Simulation summary

Within LDA, NiZnSn2 (P-3m1) is found to have a density of states at the Fermi level of 0.367 states/eV per atom, a mean Fermi velocity ⟨v_F⟩ of 9.223 10⁵ m/s, a Voigt–Reuss–Hill shear modulus of 46.76 GPa, a polycrystalline Young's modulus (Hill) of 122.2 GPa, a second-order elastic constant C11 of 159.2 GPa and a second-order elastic constant C12 of 87.28 GPa.